Compound & Symmetry & Functional & Remark & Maximum zone-center phonon frequency (no LO-TO splitting) [1/cm] \\
\hline
ordered Sn0.25Si0.75BiS & P1 & PET-OMat-S+D3(BJ) (machine-learned potential) & without LO-TO splitting & 481 \\
ordered Ba1.5Sr0.5PdO3 & C2 & MACE-MPA-0 (machine-learned potential) & without LO-TO splitting & 453 \\
ordered TaNi6Al0.5Ga0.5 & I4/mmm & PET-OMat-S (machine-learned potential) & without LO-TO splitting & 328 \\
Ca4Hf3RuO12 & P4/mmm & SevenNet-0 (machine-learned potential) & without LO-TO splitting & 812 \\
Zr2CoGe2 & C2/m & MACE-MPA-0 (machine-learned potential) & without LO-TO splitting & 300 \\
FePd & R-3m & EAM (force field) & without LO-TO splitting & 245 \\
Pb6SnSSe6 & R3m & r²SCAN & without LO-TO splitting & 211 \\
InGaAl2Sb4 & R3m & SevenNet-l3i5 (machine-learned potential) & without LO-TO splitting & 268 \\
MgTaRu2 & P4/mmm & GGA-PBEsol & without LO-TO splitting & 330 \\
ordered HfSTe0.5Se0.5 & Imm2 & PET-MAD-S 1.6 (machine-learned potential) & without LO-TO splitting & 319 \\
ordered Hg0.4Zn0.6Se0.6Te0.4 & R3m & Stillinger-Weber (force field) & without LO-TO splitting & 312 \\
Mo5RuGe2 & P-4m2 & MACE-MPA-0 (machine-learned potential) & without LO-TO splitting & 254 \\